Computed values

According to DFT (r2SCAN), orthorhombic SnGe5 (Pmm2) has a density of states within about 0.4 eV of the Fermi level of 0.039 states/eV per atom. At the DFT (r2SCAN) level, a W-for-Nb substitution (WNb) (site 2 of 2) in monoclinic Hf2Nb3C5 (C2/m) (1-in-9 replacement) shows a density of states within about 0.4 eV of the Fermi level of 0.281 states/eV per atom. According to DFT (PBEsol), Mo4P3As5 (Cm) has a density of states within about 0.4 eV of the Fermi level of 0.336 states/eV per atom. At the DFT (r2SCAN) level, rhombohedral PtTe (R-3m) shows a density of states within about 0.4 eV of the Fermi level of 0.441 states/eV per atom. At the hybrid DFT (HSE06) level, neutral O in an interstitial position (O_{i}) in hexagonal Sc6MnAs2 (P-62m) (simulation box of 27 atoms) shows a density of states within about 0.4 eV of the Fermi level of 0.508 states/eV per atom. According to r2SCAN+SOC, orthorhombic Sn2SiGe3 (Pmm2) has a density of states within about 0.4 eV of the Fermi level of 0.068 states/eV per atom. At the DFT (r2SCAN) level, a Pt-for-Ag substitution (PtAg) in monoclinic La6AuAg (C2/m) (1-in-4 replacement) shows a density of states within about 0.4 eV of the Fermi level of 1.146 states/eV per atom. At the rMGGAC level, a neutral Se vacancy (VSe) (site 5 of 6) in monoclinic PdZrMoSe6 (Cm) (simulation box of 27 atoms) shows a density of states within about 0.4 eV of the Fermi level of 0.318 states/eV per atom. According to GFN1-xTB (tight binding), triclinic TaW3S5Se3 (P1) has a density of states within about 0.4 eV of the Fermi level of 0.391 states/eV per atom. According to DFT (PBEsol), a neutral Pt vacancy (VPt) (next to 4 Ag and 8 Pt) in tetragonal ZrPt6Ag (P4/mmm) (simulation box of 32 atoms) has a density of states within about 0.4 eV of the Fermi level of 0.777 states/eV per atom. At the hybrid DFT (HSE06) level, neutral H in an interstitial position (H_{i}) in tetragonal Zr4GaSb (P4/mcc) (simulation box of 24 atoms) shows a density of states within about 0.4 eV of the Fermi level of 0.426 states/eV per atom. At the r2SCAN+SOC level, a neutral Zr vacancy (VZr) in cubic ZrCuGa (F-43m) (simulation box of 48 atoms) shows a density of states within about 0.4 eV of the Fermi level of 0.459 states/eV per atom.